orthorhombic Sr2Fe(CN)2 (No. 72) / r2SCAN / shear modulus 48.5 GPa / Young's modulus 126 GPa / Poisson ratio 0.30 / density 4.70 g/cm³ / hydrostatic bulk modulus 98.5 GPa / universal anisotropy index 1.5